Calculated properties

compound, system, method, remark, highest phonon wavenumber at q = 0 (without LO–TO splitting) [cm^-1]
TiSnSSe3, "two-dimensional crystal, -2% uniaxial strain along the shortest lattice vector", PET-OMAD-S (machine-learned potential), without LO-TO splitting, 332